We ran HSE12 on WAu3 in No. 59 (-0.75% strain applied along the [010] axis) and found that its theoretical band-gap energy is 0.00 eV. We ran GGA-PBEsol on a 2D form of GeBiSbTe4 and found that its theoretical band-gap energy is 0.36 eV.